formula	symmetry	functional	theoretical minimum direct energy gap [eV]
SrTcO3	C2/m	HISS	2.132